crystal & symmetry & method & remark & formation energy [eV/atom] \\
\hline
triclinic LiZrC$_4$ & No. 2 & PBEsol & - & 0.33 \\
trigonal SnGeSe$_4$ & No. 164 & RPBE+D3 & doubtful: it includes the strain energy of another functional's geometry & -0.22 \\
tetragonal IrPdGe & No. 129 & PBE & - & -0.24 \\
tetragonal NaLaZr$_2$O$_6$ & No. 123 & SevenNet-l3i5 (machine-learned potential) & - & -3.09 \\
Zr5Al2C3 & R-3m & optB88-vdW & doubtful: it includes the strain energy of another functional's geometry & -0.82 \\
hexagonal Ti$_6$GaSb & No. 187 & PBEsol & doubtful: it includes the strain energy of another functional's geometry & -0.37 \\
tetragonal AuGaSeTe & No. 99 & PBEsol & - & -0.04 \\
trigonal W$_3$Mo$_5$N$_8$ & No. 156 & PBEsol & - & -0.56 \\
monoclinic Ca$_3$Mg$_3$N$_4$ & No. 10 & r²SCAN & - & -0.82 \\
hexagonal SnPb$_3$Br$_8$ & No. 187 & LDA & - & -1.02 \\
tetragonal Pr$_2$MnN$_2$Cl$_2$ & No. 139 & PBEsol & - & -1.60 \\
hexagonal Al$_2$Nb & No. 191 & RPBE & - & -0.23 \\
tetragonal CaZn$_2$Pb$_2$ & No. 129 & r²SCAN & doubtful: it includes the strain energy of another functional's geometry & -0.19 \\
monoclinic ZnSnSe$_2$ & No. 6 & PBE & - & -0.45 \\
orthorhombic MnFeCo$_2$Ni$_4$ & No. 25 & PBEsol & - & -0.03 \\
LaScO3 & P3m1 & r²SCAN & - & -3.60 \\